DFT results

Compound; System; Method; Remark; Zr 3d5/2 core ionization energy (relative to the vacuum level of the surface with no adsorbate, calibrated using one experimental peak) [eV]
surface-hydroxylated m-ZrO2(-111) (4.5 OH_br/nm²); "surface Zr atom (bonded to 6 O, and to N of the adsorbate; 1.5 Å below the adsorbate-free surface's top heavy atom) beside the adsorbed product of the step O-Zr(NMe2)3* → O-Zr(NMe2)(NMeCH2)* + HNMe2 (earlier: Zr(NMe2)4 binds at O-H and loses NMe2 as HNMe2), coverage 0.75 per nm²"; PBEsol ΔSCF on r2SCAN+rVV10 geometries; "its lab check passed, but had no case like this; its calibration, in a metal, may not carry over; the product may have lower forms; less sure for a transition metal in a compound"; 185.72